Crystal  System  Theory  Remark  Minimum bond distance r_min(Hf–Br) [Å]  Maximum Hf–Br bond length [Å]  Shortest Hf(adsorbate)–O(surface) bond length [Å]  Longest Hf–O bond length to the surface [Å]  Height above the topmost non-hydrogen atom of the adsorbate-free surface [Å]
ZrO2(-111) (monoclinic, hydroxylated, bridging OH at 4.5 nm⁻²)  Hf atom (bonded to 4 Br, and to 2 O of the surface) of intact adsorbed HfBr4, surface concentration Γ = 0.75 nm⁻²  r2SCAN+rVV10  a bond of the surface opens  2.54  2.69  2.08  2.09  1.4